Formula, Symmetry, System, Method, Remark, Result
Cd2SiGeO6, R3, -, mBJ, -, computed band gap 4.03 eV
ScTiRu, P-62m, -, PET-OMat-S (machine-learned potential), -, shear modulus (Hill average) 30.08 GPa; Young's modulus (Hill average) 83.30 GPa; elastic constant C11 164.7 GPa; elastic constant C12 98.99 GPa; elastic constant C13 107.5 GPa; elastic constant C33 130.9 GPa
Ga7AlTe2Se6, P3m1, at 6 GPa, rev-vdW-DF2, -, volume 23.0 Å³/atom
Hf3Zr2NbN6, P3m1, -, GGA-PBEsol, without LO-TO splitting, highest zone-center phonon frequency 661 cm-1
Ga2Al2PAs3, "P3m1, No. 156", -, r2SCAN meta-GGA, -, volume 22.2 Å³/atom
CdPb3Zn2O6, "Cmm2, No. 35", -, r²SCAN+rVV10, -, formation energy -1.18 eV/atom
Na2BeGeSb2, "P3m1, No. 156", -, HSE06 hybrid DFT, -, computed smallest direct gap 1.391 eV
BaLi4Bi2, "R-3m, No. 166", -, r²SCAN+rVV10, -, mean electron effective mass 0.37 m_e